DFT results

At the r²SCAN+rVV10 level, SiH₂Cl₂ on O-precovered Ru(0001) (quarter monolayer, hcp hollows, 2×2 periodicity) (molecularly adsorbed at 0.99 per nm²) (remark: at best metastable, as a reacted form is lower in r2SCAN+rVV10) shows a shortest bond from adsorbate Cl to surface Ru of 2.56 Å, a largest-magnitude change in Si-Cl bond length on adsorption (signed) of 0.064 Å and a largest-magnitude change in Si-H bond length on adsorption (signed) of -0.004 Å.